{"formula": "4H-carborundum", "case": "biaxial ε∥ = -1%, (11-20) plane", "xc": "GW (G0W0 from PBE)", "theoretical lowest direct band-gap energy E_dir [eV]": 4.298, "expt.": "unstrained SiC (cubic, F-43m): smallest direct gap = 6.0 eV (300 K)"}